First-principles data

compound & system & functional & remark & result \\
\hline
I atom loss from gaseous TaCl4I to form TaCl4 & - & r²SCAN-D4//ωB97X-D3(BJ) & not checked against measurements; includes a large, rough spin-orbit shift & ΔE_diss(0 K) 2.27 eV \\
Kr–I pair (neutral atoms, isolated) & zero of energy at infinitely separated atoms, lowest electronic state obtained & scalar-relativistic MP2 & not checked against measurements & interaction energy at a separation of 0.9 Å 374.5 eV; interaction energy at a separation of 1 Å 247.4 eV; interaction energy at a separation of 1.1 Å 169.2 eV; interaction energy at a separation of 1.2 Å 117.6 eV; interaction energy at a separation of 1.3 Å 82.22 eV; interaction energy at a separation of 1.4 Å 57.66 eV \\
electron-impact ion-pair formation from gas-phase HfFCl giving HfF⁺ and Cl⁻ & - & B2GP-PLYP-D3(BJ)//ωB97X-D3(BJ) & not checked against measurements & 0 K thermochemical limit for the reaction 8.70 eV \\
dicobalt hexacarbonyl tert-butylacetylene adsorbed on bare bixbyite Y2O3(111) & coverage 0.52 per nm², intact & r²SCAN+rVV10 & not checked against measurements & energy of adsorption, negative when adsorption is favorable -2.91 eV \\
OH-covered Cu2O(100) (5.6 bridging OH per nm²), a model for native Cu oxide & reaction Ru(acac)2(CO)2 → Ru(acac)(CO)2* + acac* (Ru(acac)2(CO)2 = bis(acetylacetonato)dicarbonylruthenium), in-plane cell area 1.43 nm² & rev-vdW-DF2//r²SCAN+rVV10 & not checked against measurements & energy of the adsorbed products relative to the separated reactants 0.13 eV \\
In-Ga-O in the amorphous phase (In:Ga at. ratio 2:1) & Ga atom (bonded to 5 O; to 4 O without the defect; 3.11 Å from the defect) at an O vacancy (charge +2; the missing O was bonded to 1 In and 2 Ga; nearest metals Ga at 2.3 Å, Ga at 2.4 Å, In at 2.4 Å, Ga at 3.1 Å and Ga at 3.1 Å) & HSE06 on r²SCAN geometries & such values missed their lab check; a learned potential made the glass; the structure isn't a minimum in HSE06; includes a lasting rearrangement of the glass & quadrupole interaction constant C_Q of the ⁷¹Ga nucleus 12.6 MHz \\
reaction Hf(cyclo[CCHCHCHCH])* → Hf* + cyclo[CCHCHCHCH]* on Si-terminated HfSi(210) (axes b < c < a) & - & harmonic transition-state theory on RPBE//rev-vdW-DF2 & - & log₁₀ of the forward rate constant kf (s⁻¹) at 200 °C -13.6; log₁₀ of the forward rate constant kf (s⁻¹) at 300 °C -8.8; log₁₀ of the forward rate constant kf (s⁻¹) at 400 °C -5.5; log10 of the backward rate constant in site⁻¹ s⁻¹ at 300 °C and unit coverages 2.6 \\
decomposition SiH2CH3* → SiHCH3* + H* over Ni-terminated δ-Ni2Si(100), indexed with b < a < c & - & optB88-vdW//rev-vdW-DF2 & not checked against measurements & ΔEr (each adsorbed species calculated separately) 0.39 eV \\
PCl3 adsorbed on Ir(111), with a quarter layer of O in fcc hollows (2×2) & coverage 0.98 per nm², reacted: split into PCl2 (on Ir and O) and Cl (on Ir), 1 P-Cl bond opened & r²SCAN+rVV10 & not checked against measurements; other products may be lower & energy change on reactive adsorption of the gas-phase molecule (negative if exothermic) -3.54 eV \\
a vacancy of Mo beside a vacancy of S in free-standing monolayer 2H-MoS2 & - & r²SCAN+rVV10 & - & lowest-energy charge state for a mid-gap Fermi level 0.00 e \\
Ru(0001), with a quarter layer of O in hcp hollows (2×2) & Cl atom (bonded to Si, and to Ru of the surface; Cl-Si 2.20 Å, Cl-surface Ru 2.56 Å) of intact adsorbed Si2Cl6, coverage 0.99 per nm² & PBEsol ΔSCF on r²SCAN+rVV10 geometries & not checked against measurements; at best metastable, as a reacted form is lower & Cl 2p3/2 binding energy plus the adsorbate-free surface's work function minus the 2p3/2 binding energy of Cl bonded to Si in gaseous Si2Cl6 -2.09 eV \\
rearranged form of amorphous SiO2 with F, after replacing 2.1 O per nm² by 2 F each & reaction O(surface) + 2 HF(g) → 2 F(surface) + H2O(g), 1.45 nm² cell & rev-vdW-DF2//r²SCAN+rVV10 & not checked against measurements; one patch of a glass that a learned potential made & avg. reaction energy, zero to current coverage -1.02 eV; mean reaction energy between 1.4 nm⁻² and this coverage -0.81 eV \\